We ran r2SCAN molecular dynamics on the recoil ejection of Hf from the surface of clean amorphous HfO2 after replacing O with 2 Cl at 0.8 nm⁻² (kick along the outward normal to the Hf atom, which has 5 Hf-O and 1 Hf-Cl bonds to the surface and lies 1.50 Å below the highest atom, 1.19 nm² cell at 0 K, one trajectory after a recoil of 18.69 eV, the departing fragment being the kicked atoms with any ligands that hung on them, less any that have broken away) (remark: a learned potential made the glass) and found that its out-of-plane kinetic energy of the departing fragment at 113.92 fs is 2.44 eV, its out-of-plane kinetic energy of the departing fragment at 150.38 fs is 2.00 eV, its out-of-plane kinetic energy of the departing fragment at 183.37 fs is 1.65 eV, its out-of-plane kinetic energy of the departing fragment at 226.39 fs is 0.87 eV and its out-of-plane kinetic energy of the departing fragment at 286.26 fs is 0.80 eV. We ran r2SCAN molecular dynamics on the recoil ejection of Al(NH2) from the surface of NH2/NH3 (3:1) on AlN(0001), one ligand per top Al atom (single-trajectory MD, 13.92 eV recoil of the whole Al(NH2) group along the outward surface normal, 3 Al-N bonds to the surface, Al 2.42 Å below the highest atom, 1.00 nm² cell, 0 K, departing fragment including ligands taken along by the kicked atoms and excluding any that broke off) (remark: may be off, as the trajectory didn't conserve energy well) and found that its out-of-plane kinetic energy of the departing fragment at 104.88 fs is 0.43 eV, its out-of-plane kinetic energy of the departing fragment at 158.88 fs is 0.14 eV, its out-of-plane kinetic energy of the departing fragment at 205.38 fs is 0.34 eV, its out-of-plane kinetic energy of the departing fragment at 238.38 fs is 0.35 eV, its out-of-plane kinetic energy of the departing fragment at 278.69 fs is 0.48 eV and its out-of-plane kinetic energy of the departing fragment at 327.78 fs is 0.36 eV.